Calculated properties

When the (100) surface plane of tetragonal Zr4RhGa (I422) (d_slab = 9.9 Å) is calculated with r2SCAN, the average nearest-neighbor distance is 2.702 angstrom, the geometric slab thickness excluding atomic radii is 8.170 angstrom and the minimum atomic pair distance r_min is 2.541 angstrom.
When the (100) surface of Ir2CuO6 (P42/mnm) (4.5 Å film) is calculated with PBEsol, the vacuum work function is 6.24 eV.
We ran M06-SX on a neutral Cd vacancy (VCd) (next to 4 Se) in orthorhombic ordered CdS0.5Se0.5 (Pmm2) (24 atoms per supercell) (remark: doubtful: the moment doesn't fit the electron count, so bands are partly filled on this k-mesh) and found that its computed widest band gap in the vicinity of the Fermi level is 1.044 eV, its computed energy gap between occupied and unoccupied states is 0.000 eV, its total spin magnetic moment of the cell is 0.992 μB and its largest atomic spin magnetic moment is 0.248 μB.
When a neutral Cu vacancy (VCu) in tetragonal Ni4CuAl3 (P4/mmm) (32 atoms per supercell) is calculated with PBEsol, the density of states within about 0.4 eV of the Fermi energy is 0.487 states/eV per atom.
We ran r2SCAN+SOC on orthorhombic WPt2Ge3 (Pmc21) and found that its density of states within about 0.4 eV of the Fermi energy is 0.227 states/eV per atom.
We ran PBEsol+SOC on the (100) surface plane of monoclinic Pt6Ni5Al (C2/m) (d_slab = 6.5 Å) and found that its vacuum work function is 5.36 eV.
When monoclinic Ti3TaNb (C2/m) is calculated with BEEF-vdW, the density of states within about 0.2 eV of the Fermi energy is 1.424 states/eV per atom.
When rhombohedral ZrSHCl (R3m) is calculated with r2SCAN+D3(BJ), the hole eff. mass (directional harmonic avg.) is 0.880 m0.
We ran HISS on the (010) surface of Cr4N (Fdd2) (9.2 Å film) and found that its density of states within about 0.2 eV of the Fermi energy is 0.368 states/eV per atom.
When the (010) surface plane of orthorhombic Pt2B (Fddd) (d_slab = 4.3 Å) is calculated with r2SCAN, the computed VBM–CBM gap is 0.00 eV.
We ran LDA on a neutral Ge vacancy (VGe) (next to 5 Ge, 3 Mo and 2 Ti) in monoclinic TiMoGe4 (C2/m) (36 atoms per supercell) and found that its density of states within about 0.4 eV of the Fermi energy is 0.517 states/eV per atom.
We ran PBEsol on tetragonal Na2Fe2OSe2 (I4/mmm) and found that its B0 is 48 GPa.
When a neutral Sn self-interstitial (Sn_i) in orthorhombic Mg3ZnSn2O8 (Imm2) (28-atom supercell, referenced to the pure elements) is calculated with MACE-MPA-0 (machine-learned potential), the formation enthalpy is 5.65 eV.
When the (10-10) surface of TaNiSi (P-62m) (5.3 Å film) is calculated with r2SCAN, the density of states within about 0.2 eV of the Fermi energy is 0.917 states/eV per atom.
We ran HISS on the (110) surface plane of cubic CsInBr3 (Fm-3m) (d_slab = 8.0 Å) and found that its valence band maximum below the vacuum level is 6.53 eV.
We ran LDA on a substitutional Mg impurity at the In site (MgIn) in L12 Ag3In (on 1 of 8 sublattice sites) and found that its density of states within about 0.4 eV of the Fermi energy is 0.299 states/eV per atom.